At the PBE+U level, intermetallic EuLa3Pt2Al14 [#44] shows a formation enthalpy of -0.60 eV per atom. At the revPBE level, T2-MgAl2C2 shows a formation enthalpy of -0.11 eV per atom. At the r2SCAN meta-GGA level, Nb2O5 [P2/m] shows a formation enthalpy of -2.86 eV per atom. In the lab, Nb2O5 (P2/m) shows a formation enthalpy of -454 kcal/mol, or -2.812 eV/atom (high-temperature form, 298 K). According to optB86b-vdW, HfNbV2O8 [P2] (spins ferromagnetic) (remark: doubtful: it includes the strain energy of another functional's geometry) has a formation enthalpy of -2.89 eV per atom. At the DFT (PBEsol) level, the cadmium indium oxide Cd2In2O5 [#194] (remark: doubtful: it includes the strain energy of another functional's geometry) shows a formation enthalpy of -1.30 eV per atom. According to MACE-MPA-0 (machine-learned potential), BaB2ZrO6 [R-3] has a formation enthalpy of -3.08 eV per atom. According to MACE-MPA-0 (machine-learned potential), GeHf3O8 [#160] has a formation enthalpy of -3.02 eV per atom. According to PBEsol+D3, the copper sulfide CuS [#131] has a formation enthalpy of -0.18 eV per atom. Experiment gives CuS (covellite, P63/mmc) a formation enthalpy of -53.1 kJ/mol (298.15 K). According to PBE+D3(BJ), Ti2P2As3I3 [#8] has a formation enthalpy of -0.35 eV per atom. According to PET-OMat-S (machine-learned potential), TaSe2 [R-3m] (remark: doubtful: it includes the strain energy of another functional's geometry) has a formation enthalpy of -0.76 eV per atom. At the DFT (PBE) level, BaPd2As2 [C2/m] shows a formation enthalpy of -0.74 eV per atom. At the PET-OMat-S (machine-learned potential) level, the ruthenium silicide RuSi2 [#139] shows a formation enthalpy of -0.20 eV per atom. Experiment gives RuSi2 (phase not stated) a formation enthalpy of -16 kcal/mol (298 K). According to DFT-LDA, ordered AlSe0.75S0.25 [#156] (remark: doubtful: it includes the strain energy of another functional's geometry) has a formation enthalpy of -0.74 eV per atom. At the DFT-LDA level, Hf2Ti2CrN5 [Imm2] (remark: doubtful: it includes the strain energy of another functional's geometry) shows a formation enthalpy of -1.86 eV per atom. At the PBE+D3 level, intermetallic Li2PbGa [#123] shows a formation enthalpy of -0.29 eV per atom. According to DFT (PBE), Al5Sb3Bi2 [#160] has a formation enthalpy of -0.07 eV per atom. At the WC level, the lead tungsten oxide PbWO5 [#107] (remark: doubtful: it includes the strain energy of another functional's geometry) shows a formation enthalpy of -1.37 eV per atom. At the PBE+D3 level, low cristobalite (SiO2) shows a formation enthalpy of -2.80 eV per atom. Measurements on it find a formation enthalpy of -909.5 kJ/mol (α-cristobalite, 298 K). According to DFT (PBE), the strontium hafnium niobium oxide Sr2HfNbO6 [#123] (remark: doubtful: it includes the strain energy of another functional's geometry) has a formation enthalpy of -3.24 eV per atom. At the MACE-MPA-0 (machine-learned potential) level, NaCuAlS3 [Imm2] shows a formation enthalpy of -0.50 eV per atom. At the MACE-MPA-0 (machine-learned potential) level, HgTiNSb [#156] (remark: doubtful: it relaxed to a cell whose proportions differ from the given one's by over 8%) shows a formation enthalpy of 0.20 eV per atom. According to DFT (PBEsol), the rubidium scandium hydride RbScH4 [#119] has a formation enthalpy of -0.16 eV per atom. According to r2SCAN meta-GGA, Ge2Bi2S5 [#8] has a formation enthalpy of -0.28 eV per atom. At the r2SCAN meta-GGA level, ordered Mg0.5Zn0.5Ga2O4 [#216] (remark: doubtful: it includes the strain energy of another functional's geometry) shows a formation enthalpy of -2.23 eV per atom.